glassy GeSe2, one Kr atom, at rest in the lowest-energy site of one cell, centered 3.57 Å from the nearest atom of the pristine glass, shortest contact Kr–Se 3.72 Å
functional: r²SCAN+rVV10
remark: a learned potential made the glass
harmonic wavenumber of the guest with the glass held still (highest mode): 60 cm-1
harmonic wavenumber of the guest with the glass held still (2nd highest mode): 40 cm-1
harmonic wavenumber of the guest with the glass held still (3rd highest mode): 20 cm-1

glassy ZrSiO4, one Ar atom, at rest in the lowest-energy site of one cell, centered 1.95 Å from the nearest atom of the pristine glass, shortest contact Ar–O 2.77 Å
functional: r²SCAN+rVV10
remark: a learned potential made the glass; bonds of the glass change
harmonic wavenumber of the guest with the glass held still (highest mode): 160 cm-1
harmonic wavenumber of the guest with the glass held still (2nd highest mode): 100 cm-1
harmonic wavenumber of the guest with the glass held still (3rd highest mode): 70 cm-1